Calculated properties

Q: What does r2SCAN meta-GGA give for beryllium-doped HfO₂ in the polar Pca2_1 phase, Be on 3.12% of cation sites with compensating V_O on 1.56% of O sites ((111)-oriented film, ε = 0% (biaxial), one Hf₃₁BeO₆₃ special quasirandom structure, monodomain, x1 along the long cell axis, x3 along P referenced to fluorite) (remark: not checked against measurements)?
A: The piezoelectric tensor element e33 is -1.62 C/m², the piezoelectric tensor element e31 is -1.83 C/m², the piezoelectric tensor element e32 is -1.52 C/m², the piezoelectric tensor element e15 is -0.25 C/m² and the piezoelectric tensor element e24 is 0.53 C/m².

Task: estimate the r2SCAN meta-GGA result for wurtzite-structure Al₀.₇₅Sc₀.₂₅N containing 4.17 at.% magnesium and 4.17 at.% hafnium relative to total cations (zero pressure, one Al₃₂Sc₁₂Hf₂Mg₂N₄₈ SQS, single-domain state) (remark: not checked against measurements).
Answer: piezoelectric tensor element e33 2.30 C/m², piezoelectric tensor element e31 -0.69 C/m², piezoelectric tensor element e15 -0.26 C/m² and e31,f -1.98 C/m²

Task: estimate the r2SCAN meta-GGA result for wurtzite-type AlN containing Ge at 6.25% of cation sites and charge-balancing cation vacancies at 2.08% of cation sites (zero pressure, one Al₄₄Ge₃N₄₈ SQS, single-domain state) (remark: not checked against measurements).
Answer: piezoelectric tensor element e33 1.51 C/m², piezoelectric tensor element e31 -0.62 C/m², piezoelectric tensor element e15 -0.30 C/m² and e31,f -1.04 C/m²

Q: What does DFT-LDA give for silicon-doped ZrO₂ in the polar Pca2_1 phase, Si on 6.25% of cation sites ((001)-oriented film, ε = -3% (biaxial), one Zr₃₀Si₂O₆₄ special quasirandom structure, monodomain, x1 along the long cell axis, x3 along P referenced to fluorite) (remark: not checked against measurements; functionals disagree widely)?
A: The piezoelectric tensor element e33 is -0.40 C/m².

Task: estimate the r2SCAN+rVV10 result for wurtzite GaN with Ca on 12.5% of the cation sites and Zr on 12.5% of the cation sites (stress-free, one quasi-random Ga36Ca6Zr6N48 cell, single domain) (remark: not checked against measurements).
Answer: piezoelectric tensor element e33 1.45 C/m², piezoelectric tensor element e31 -0.50 C/m², piezoelectric tensor element e15 -0.28 C/m² and e31,f -1.17 C/m²

Q: What does DFT-LDA give for orthorhombic Pca2_1 HfO₂ with Y and Si on 6.25% and 3.12% of the cation sites and compensating V_O on 1.56% of the O sites (fully relaxed (zero stress), one Hf₂₉Y₂SiO₆₃ SQS realization, single ferroelectric domain, Voigt axes 1 ∥ long lattice vector and 3 ∥ P counted from fluorite) (remark: not checked against measurements)?
A: The piezoelectric tensor element e33 is -0.83 C/m², the piezoelectric tensor element e31 is -0.54 C/m², the piezoelectric tensor element e32 is -0.91 C/m², the piezoelectric tensor element e15 is 0.13 C/m² and the piezoelectric tensor element e24 is 0.78 C/m².

Task: estimate the DFT (PBEsol) result for polar orthorhombic (Pca21) HfO2 with Dy on 18.8% of the cation sites and compensating vacancies on 4.69% of the O sites (stress-free, one quasi-random Hf26Dy6O61 cell, single domain, axis 1 the long one and 3 along the polarization as counted from fluorite) (remark: not checked against measurements; the polar phase is strongly distorted).
Answer: piezoelectric tensor element e33 -0.10 C/m², piezoelectric tensor element e31 0.79 C/m², piezoelectric tensor element e32 0.11 C/m², piezoelectric tensor element e15 0.29 C/m² and piezoelectric tensor element e24 0.69 C/m²

Task: estimate the r2SCAN+rVV10 result for cerium-doped Hf₀.₅Zr₀.₅O₂ in the polar Pca2_1 phase, Ce on 6.25% of cation sites ((111)-oriented film, ε = 0% (biaxial), one Hf₁₅Zr₁₅Ce₂O₆₄ special quasirandom structure, monodomain, x1 along the long cell axis, x3 along P referenced to fluorite) (remark: not checked against measurements).
Answer: piezoelectric tensor element e33 -1.56 C/m², piezoelectric tensor element e31 -1.56 C/m², piezoelectric tensor element e32 -1.64 C/m², piezoelectric tensor element e15 -0.20 C/m² and piezoelectric tensor element e24 0.69 C/m²

Task: estimate the r2SCAN+rVV10 result for wurtzite GaN doped with 50% Er on the cation sites (zero pressure, one Ga₂₄Er₂₄N₄₈ SQS, single-domain state) (remark: not checked against measurements).
Answer: piezoelectric tensor element e33 2.43 C/m², piezoelectric tensor element e31 -0.58 C/m², piezoelectric tensor element e15 -0.21 C/m² and e31,f -2.30 C/m²

Task: estimate the r2SCAN+rVV10 result for orthorhombic Pca2_1 Hf₀.₅Zr₀.₅O₂ with Al and Ge on 12.5% and 6.25% of the cation sites and compensating V_O on 3.12% of the O sites (fully relaxed (zero stress), one Hf₁₃Zr₁₃Al₄Ge₂O₆₂ SQS realization, single ferroelectric domain, Voigt axes 1 ∥ long lattice vector and 3 ∥ P counted from fluorite) (remark: not checked against measurements; the polar phase is strongly distorted).
Answer: piezoelectric tensor element e33 -1.71 C/m², piezoelectric tensor element e31 -1.83 C/m², piezoelectric tensor element e32 -1.34 C/m², piezoelectric tensor element e15 -0.32 C/m² and piezoelectric tensor element e24 0.27 C/m²

Task: estimate the DFT (PBEsol) result for wurtzite AlN doped with 16.7% B on the cation sites ((0001) growth plane, +3% biaxial strain, one quasi-random Al₄₀B₈N₄₈ simulation cell, free of domain walls) (remark: not checked against measurements).
Answer: piezoelectric tensor element e33 2.38 C/m², piezoelectric tensor element e31 -0.16 C/m², piezoelectric tensor element e15 0.02 C/m² and e31,f -1.02 C/m²

Task: estimate the HSE06 hybrid DFT result for orthorhombic Pca2_1 ZrO₂ doped with Si on 3.12% of the cation sites, with uncompensated vacancies on 1.56% of the O sites (fully relaxed (zero stress), one Zr₃₁SiO₆₃ SQS realization, single ferroelectric domain, Voigt axes 1 ∥ long lattice vector and 3 ∥ P counted from fluorite) (remark: not checked against measurements).
Answer: piezoelectric tensor element e33 -1.53 C/m², piezoelectric tensor element e31 -1.79 C/m², piezoelectric tensor element e32 -1.50 C/m², piezoelectric tensor element e15 -0.33 C/m² and piezoelectric tensor element e24 0.90 C/m²